HSE06 gives Cr_Sn in tetragonal rutile SnO2 (charge 0, spin 1, about D2h symmetry, nucleus: Sn with 6 O at 2.05 to 2.08 Å, 3.16 Å from the atom with the most spin, mean of 2 alike) (remark: the isotropic part lacks core polarization) a smallest-magnitude principal value of the ¹¹⁹Sn hyperfine tensor of -169 MHz, a principal ¹¹⁹Sn hyperfine coupling constant of intermediate magnitude of -170 MHz and a largest-magnitude ¹¹⁹Sn A-tensor principal component of -182 MHz.